Simulation summary

Ru(0001)/a-SiO2/Ru(0001) MIM structure with 1.1 added oxygen atoms per nm², O atom (bonded to 1 Si at 1.60 Å and 1 Ti at 1.85 Å with an angle of 140°; bonded to the added Ti; 3.4 Å into the amorphous SiO2 from the electrode's outer plane) at Ti on Si's site (2.6 Å into the amorphous SiO2 from the electrode's outer plane) in a stack by r²SCAN ΔSCF (remark: atoms' shifts narrowly missed their lab check; one small model of the interface; the shift's zero is unsure by a few tenths of an eV) => ΔBE(O 1s) vs. the defect-free a-SiO2 average at 3–5.5 Å from the metal -1.48 eV
amorphous indium zinc oxide with an atomic In:Zn ratio of 1:1, random atom, defect-free by LAK ΔSCF on r²SCAN geometries (remark: not checked against measurements; a learned potential made the glass) => mean O 1s binding energy of 56 sites minus that of all O atoms in the defect-free film -0.01 eV, shift in O 1s core-electron binding energy (ΔCEBE) from the O average of the film without defects, minimum of 56 sites -0.49 eV, highest of 56 site-resolved oxygen 1s binding-energy shifts, with the oxygen mean in the defect-free film taken as zero 0.50 eV, 1-standard-deviation spread of the O 1s XPS chemical shift over 56 sites 0.26 eV, chemical shift of the O 1s binding energy with respect to its average in the defect-free film, averaged over the 3 O atoms bound to 2 In and 1 Zn -0.21 eV, chemical shift of the O 1s binding energy with respect to its average in the defect-free film, averaged over the 20 O atoms bound to 2 In and 2 Zn 0.12 eV
a-SiO2 on a-InGaZnO4 (model 2), O atom (bonded to 1 Zn at 1.90 Å, 1 Mg at 1.96 Å and 1 In at 2.07 Å; bonded to the added Mg; 2.1 Å into the amorphous InGaZnO4 from the interface) at Mg on Ga's site with added H (charge 0; 3.3 Å into the amorphous InGaZnO4 from the interface) in a stack by PBEsol ΔSCF on HSE06 geometries (remark: atoms' shifts narrowly missed their lab check; one small model of the interface) => O 1s core-level shift with respect to the mean binding energy in the interior of a-InGaZnO4 without the defect -0.53 eV, O 1s core-level shift in the initial-state approximation, relative to the average for atoms inside the amorphous InGaZnO4 in the absence of the defect -0.72 eV, final-state contribution to the O 1s core-level shift relative to the mean line inside defect-free amorphous InGaZnO4 0.19 eV
clean (0001) surface of hexagonal La2O3, surface O atom (bonded to 3 La, and to Si of the adsorbate; 0.5 Å above the adsorbate-free surface's top heavy atom) beside reacted SiH2Cl2 (split into ClH2Si (on La and O) and Cl (on La)), coverage 0.83 per nm² by r²SCAN ΔSCF on r²SCAN+rVV10 geometries (remark: its lab check passed, but had no case like this; the substrate's O line converged slowly; other products may be lower; a little less sure, as it converged slowly) => oxygen 1s core-electron binding energy shift (ΔCEBE) from the same level in the substrate 2.37 eV, final-state (screening) contribution to the O 1s binding energy shift from the substrate line 0.94 eV
amorphous indium gallium oxide with an atomic In:Ga ratio of 1:2, O atom (neighbours Ga at 1.90 Å (which has 4 O), Ga at 1.95 Å (4 O), Ga at 2.16 Å (5 O), In at 2.29 Å (6 O); 2.85 Å from the defect) at an O vacancy holding one H (charge -1; as H on metal; the missing O was bonded to 1 In and 2 Ga; nearest metals Ga at 1.5 Å, In at 1.6 Å, Ga at 2.3 Å, Ga at 3.3 Å and In at 3.4 Å) by HSE06 ΔSCF on r²SCAN geometries (remark: not checked against measurements; a learned potential made the glass; metals trap two of the electrons, and in HSE06 such forms are almost never as stable as charge +1; without the cell's charged background, about 0.2 eV higher per unit of positive charge) => O 1s core-level shift (CLS) from the mean O binding energy in the pristine film 0.43 eV
baddeleyite-type hafnium dioxide, defect pair of a Zr dopant on a Hf site and a Sc dopant on a Hf site, charge -1, atom: O with 1 Zr at 2.02 Å, 1 Sc at 2.07 Å and 1 Hf at 2.10 Å, 2.0 Å from the defect by PBEsol ΔSCF on r²SCAN geometries (remark: such values missed their lab check) => O 1s core-level shift relative to the same site in the perfect crystal -0.53 eV, O 1s binding energy minus its site-averaged value in the defect-free lattice -0.76 eV
amorphous In-Ga-Zn oxide (In:Ga:Zn = 2:3:1), O atom (of a hydroxyl; neighbours Ga at 1.93 Å (which has 4 O), Ga at 2.17 Å (5 O); H at 0.971 Å; 0.97 Å from the defect) at interstitial H (charge +1; as a hydroxyl; nearest metals Ga at 2.4 Å, Ga at 2.7 Å, Ga at 2.7 Å, Ga at 3.4 Å and In at 3.5 Å) by HSE06 ΔSCF on r²SCAN geometries (remark: a learned potential made the glass; without the cell's charged background, about 0.2 eV higher per unit of positive charge) => O 1s core-level shift (CLS) from the mean O binding energy in the pristine film 2.18 eV
Al2O3 on GaN(0001), O atom (bonded to 3 Al at 1.79 to 1.85 Å; 2.5 Å from the defect's centre; 1.0 Å into the amorphous Al2O3 from the interface at the N face (000-1) of GaN) at an N vacancy (charge +3; 0.9 Å into the GaN from the interface at the N face (000-1) of GaN) in a stack by HSE06 ΔSCF (remark: atoms' shifts narrowly missed their lab check; one small model of the interface; the glass has partly ordered) => O 1s chemical shift relative to the same atom in the absence of the defect 1.70 eV
amorphous InGaZnO4 with an amorphous Al2O3 overlayer, O atom (bonded to 3 Al at 1.77 to 2.00 Å; 2.2 Å from the defect's centre; 5.4 Å into the amorphous Al2O3 from the other interface) at an O vacancy (charge +2; 5.1 Å into the amorphous Al2O3 from the interface) in a stack by PBEsol ΔSCF on HSE06 geometries (remark: atoms' shifts narrowly missed their lab check; one small model of the interface; includes a wider rearrangement of the stack) => O 1s chemical shift relative to the same atom in the absence of the defect 0.95 eV, initial-state component of the O 1s CLS vs. the same atom in the defect-free cell 1.14 eV, final-state contribution to the O 1s core-level shift relative to the same atom without the defect -0.19 eV
amorphous indium gallium zinc oxide with an atomic ratio of In:Ga:Zn = 2:1:1, O atom (neighbours Ga at 1.88 Å (which has 4 O), Ga at 2.01 Å (4 O), Zn at 2.07 Å (4 O), In at 2.24 Å (5 O); 2.52 Å from the defect) at an O vacancy (charge +2; the missing O was bonded to 2 Ga and 1 Zn; nearest metals Ga at 1.8 Å, Zn at 1.9 Å, Ga at 2.7 Å, Ga at 2.7 Å and Ga at 3.4 Å) by r²SCAN ΔSCF (remark: not checked against measurements; a learned potential made the glass; without the cell's charged background, about 0.2 eV higher per unit of positive charge) => O 1s core-level shift (CLS) from the mean O binding energy in the pristine film 1.08 eV
amorphous In-Zn oxide (In:Zn = 2:1), O atom (neighbours Zn at 1.89 Å (which has 4 O), In at 2.12 Å (5 O), Zn at 2.13 Å (5 O), In at 2.32 Å (6 O)), defect-free, quenched sample 7 by r²SCAN ΔSCF (remark: not checked against measurements; a learned potential made the glass) => O 1s core-level shift (CLS) from the mean O binding energy in the pristine film 0.34 eV
pristine molybdenum (110) substrate, O atom (bonded to C, and to 3 Mo of the surface) of intact adsorbed 2,2,6,6-tetramethyl-3,5-heptanedione (enol), coverage 0.65 per nm² by r²SCAN ΔSCF on r²SCAN+rVV10 geometries (remark: not checked against measurements) => core-level O 1s binding-energy shift (relative to O bonded to C in gaseous Hthd, after adding the adsorbate-free surface's work function) -0.80 eV, initial-state part of the O 1s shift (relative to O bonded to C in gaseous Hthd, after adding the adsorbate-free surface's work function) 2.30 eV, final-state (screening) part of the O 1s shift (relative to O bonded to C in gaseous Hthd, after adding the adsorbate-free surface's work function) -3.10 eV
amorphous indium zinc oxide with an atomic In:Zn ratio of 5:1, O atom (of a hydroxyl; neighbours Zn at 1.91 Å (which has 3 O), Zn at 1.96 Å (4 O); H at 1.000 Å; 1.0 Å from the defect) at interstitial H (charge -1; as a hydroxyl; nearest metals Zn at 2.4 Å, Zn at 2.4 Å, Zn at 2.5 Å, In at 2.5 Å and In at 3.1 Å) by r²SCAN ΔSCF (remark: a learned potential made the glass; metals trap two of the electrons, and in HSE06 such forms are almost never as stable as charge +1; includes a lasting rearrangement of the glass; without the cell's charged background, about 0.2 eV higher per unit of positive charge) => O 1s core-level shift (CLS) from the mean O binding energy in the pristine film 0.67 eV
amorphous InGaZn4O7 with an amorphous HfO2 overlayer, O atom (bonded to 1 H at 0.97 Å and 2 Hf at 2.13 to 2.18 Å; bonded to the added H; 4.4 Å into the amorphous HfO2 from the interface) at an O vacancy with added H (charge +3; 5.1 Å into the amorphous HfO2 from the interface) in a stack by HSE06 ΔSCF (remark: atoms' shifts narrowly missed their lab check; one small model of the interface; includes a wider rearrangement of the stack; atoms move off their sites; the passivant doesn't stay bonded at the defect; the defect has rebonded away from its first site) => O 1s core-level shift with respect to the mean binding energy in the interior of a-HfO2 without the defect 2.22 eV
non-crystalline SiO2 carrying 4.1 fluorine atoms per nm² of surface, O atom (bonded to C and Hf; one of 3 alike) of intact adsorbed Hf(OMe)4, coverage 0.69 per nm² by PBEsol ΔSCF on r²SCAN+rVV10 geometries (remark: not checked against measurements; one small patch, and a learned potential made the glass; the surface is metastable, as it has a lower form; at best metastable, as a reacted form is lower) => O 1s core-level shift (CLS) from the O with bonded neighbors C and Hf in an isolated Hf(OMe)4 molecule 0.66 eV
monoclinic HfO2(010) between TiN(001) electrodes with 7.5 more O per nm², O atom (bonded to 1 H at 0.99 Å, 1 Ti at 2.04 Å and 2 Hf at 2.25 to 2.51 Å; bonded to the added H; 2.2 Å into the monoclinic HfO2(010) from the electrode's outer plane) at interstitial H (2.1 Å into the monoclinic HfO2(010) from the electrode's outer plane) in a stack by LAK ΔSCF on r²SCAN geometries (remark: atoms' shifts narrowly missed their lab check; one small model of the interface; the shift's zero is unsure by a few tenths of an eV) => O 1s core-level binding-energy shift ΔEB from the mean peak position 3 to 5.5 Å from the metal in monoclinic HfO2(010) with the defect absent 0.62 eV
β-gallia, Au dopant on a Ga site, charge -2, on the Ga site with 6 O at 1.94 to 2.07 Å, atom: O with 2 Ga at 1.79 Å, 2.0 Å from the defect by r²SCAN ΔSCF (remark: such values missed their lab check) => O 1s core-level shift relative to the same site in the perfect crystal -1.81 eV, O 1s binding energy minus its site-averaged value in the defect-free lattice -1.69 eV, initial-state term of ΔEB(O 1s) (defective minus perfect crystal, same site) -1.65 eV, core-hole screening component of the oxygen 1s XPS chemical shift vs. the same crystallographic site in the defect-free crystal -0.16 eV
amorphous SiO2 with an amorphous Hf0.5Zr0.5O2 overlayer, O atom (bonded to 1 Si at 1.65 Å and 2 Hf at 2.09 to 2.58 Å; 3.5 Å from the defect's centre; 0.9 Å into the amorphous SiO2 from the interface) at interstitial H (charge +1; 2.0 Å into the amorphous SiO2 from the interface) in a stack by r²SCAN ΔSCF on HSE06 geometries (remark: atoms' shifts narrowly missed their lab check; one small model of the interface; not converged with the cell's size) => O 1s chemical shift relative to the same atom in the absence of the defect 0.34 eV